Within PBE+D3(BJ), ZrCl4 [P2/c] is found to have a lowest optical phonon frequency at Γ (imaginary shown as negative) of 42.56 cm⁻¹, an average high-frequency dielectric constant of 3.372 and a static refractive index n(0) averaged over directions of 1.836.